Simulation summary

HSE06 run on Bi3SbTe6 [P21/m], (10-2) surface plane, terminated by Te over Te and SbTe2, from the bulk band edges finished: EA = 4.31 eV
r2SCAN run on GaCu2DySr2O7 [Ima2], (310) surface plane, terminated by Cu over Ga, from the bulk band edges (remark: 4f levels left out) finished: EA = 3.89 eV
r²SCAN+rVV10 run on C8H12Li2N2O13 [P21/m], (10-1) surface plane, terminated by LiO2 over H6O2, from the bulk band edges finished: EA = 4.42 eV
HSE06 run on CuSr2F6 [Cmce], (001) surface plane, terminated by half a plane of F over 2 F and Sr2Cu, from the bulk band edges finished: EA = 3.15 eV
HSE06 run on α-quartz GeO2, (01-11) surface plane, terminated by O over GeO, from the bulk band edges finished: EA = 5.63 eV
HSE06 run on anti-bixbyite Mg3N2, (111) surface plane, terminated by 3 Mg over 3 Mg and 6 Mg, from the bulk band edges finished: EA = 1.33 eV
r2SCAN run on ZnHfS3O12 [R3c], (11-20) surface plane, terminated by 4 O over S and S, from the bulk band edges finished: EA = 4.48 eV
r²SCAN+rVV10 run on Bi2Mg2Ba [I4/mmm], (001) surface plane, terminated by half a plane of Ba over Bi, from the bulk band edges finished: EA = 1.56 eV
HSE06 run on BeLiAs [P4/nmm], (101) surface plane, terminated by Li over Be, from the bulk band edges finished: EA = 2.05 eV
r2SCAN run on Sr3Ge2B6O16 [P-1], (011) surface, ending in O over SrO, from the bulk band edges finished: EA = 1.65 eV
r2SCAN run on BaSrCu2O4 [Amm2], (100) surface, ending in SrCuO2 over BaCuO2, from the bulk band edges finished: EA = 3.12 eV
r2SCAN run on CuGeF6 [P-1], (010) surface plane, terminated by F over 2 F, from the bulk band edges finished: EA = 7.41 eV